First-principles data

r2SCAN meta-GGA run on titanium palladium silicide TiPd3Si5 [Imm2] finished: mean density of states in a window of roughly ±0.2 eV centred on E_F = 0.343 states/eV per atom
revPBE0 run on Pb4SSe3 [R-3m] finished: calculated E_g = 1.4 eV
HSE06 hybrid DFT run on NiCo2Ir2ZnGa2 [P4mm] (remark: doubtful) finished: formation energy per atom = -0.3 eV atom⁻¹
r2SCAN meta-GGA run on Ag2BrI [P4/mmm] finished: shear modulus (VRH average) = 11.39 GPa, VRH Young's modulus = 31.38 GPa, C11 = 55.93 GPa, C12 = 36.72 GPa, C13 = 32.48 GPa